DFT results

| crystal | space group | functional | ⟨d⟩ from the Sn site to its 9 NNs [Å] |
|---|---|---|---|
| monoclinic Pd8Sn2Bi | C2/m | r²SCAN | 2.719 |